First-principles data

Task: estimate the MS2 result for cubic FeNiRh4S8 (F-43m) (remark: doubtful: it includes the strain energy of another functional's geometry).
Answer: mixing energy relative to FeRh2S4 and NiRh2S4 in the Fd-3m structure -17.36 meV atom⁻¹

Q: What does HSE06 give for the neutral O interstitial (O_i) in trigonal Li2TiN2 (P-3m1) (45-atom cell)?
A: The theoretical widest gap in the density of states around EF is 1.486 eV and the theoretical energy separation between the highest filled and lowest empty states is 0.000 eV.

Task: estimate the HSEsol result for a (111) film of Mn3Rh (about 8 Å thick, with Ir for the outermost Mn) (remark: doubtful).
Answer: average DOS within approximately ±0.2 eV of the Fermi level 0.677 states/eV per atom

Q: What does HSE06 give for cubic CaPt4Ag (F-43m)?
A: The average DOS within approximately ±0.4 eV of the Fermi level is 0.430 states/eV per atom.